Calculated properties

crystal	space group	method	optical absorption threshold at 10 per micron [eV]	R(589 nm) [%]	n(589 nm)	589 nm extinction coefficient	n(193 nm)	193 nm extinction coefficient
tetragonal hafnium zirconium oxide (HfZr3O8)	#121	PBEsol	4.483	17.60	2.446	0.000	2.699	1.024
Cs2Zn2AsP	P-6m2	LDA	1.360	33.65	3.326	1.155	1.263	1.630